DFT results

cubic perovskite KMnCl₃, biaxial ε_∥ = -3%, (111) plane by r2SCAN => atomic volume 24.1 Å³ per atom